DFT results

Within GFN1-xTB (tight binding), NiTi₂S₂Se₂ (Cm) (under uniaxial strain of -3% in the [100] direction) (remark: doubtful: it relaxed to a cell whose proportions differ from the given one's by over 8%) is found to have a volume of 18 Å³/atom.
Within PBEsol, Si₂CGe (Cm) (+2% biaxial strain parallel to (001), zero out-of-plane strain) is found to have a mean distance to the nearest neighbour of 2.056 Å, a shortest distance from Ge to its first shell of neighbours of 2.317 Å and a longest distance from Ge to its first shell of neighbours of 2.476 Å.
Within PBEsol, AlGa₃P₄ (P4̄3m) (-2.4% isotropic strain within the (001) plane) is found to have a density of 3.804 g/cm³, a mean distance to the nearest neighbour of 2.337 Å, a shortest distance from P to its first shell of neighbours of 2.336 Å, a longest distance from P to its first shell of neighbours of 2.341 Å and a strain normal to the (001) plane of 2.185 %.
Within PBEsol, Mn₃FeNi₄ (P4/mmm) (+2% isotropic strain within the (001) plane) is found to have a strain normal to the (001) plane of -3.267 %.
Within WC, rutile NbO₂ is found to have a density of states within about 0.2 eV of the Fermi level of 0.490 states/eV per atom.
In2Ga3AlAs6 (Cm) (+1.5% biaxial strain in the (001) plane) was studied in MACE-MPA-0 (machine-learned potential), where its energy relative to the unstrained cell equals 3.253 meV/atom and its mean in-plane stress, positive in tension equals 1.330 GPa.
YSc₂N₃ (Immm) was studied in PBE, where its shear modulus (Hill average) equals 136.1 GPa and its Young's modulus (Hill average) equals 326.4 GPa.
Within MACE-MPA-0+D3(BJ) (machine-learned potential), Hf₂SnSiO₈ (I4̄m2) (remark: without LO-TO splitting) is found to have a highest zone-center phonon of 934 cm-1.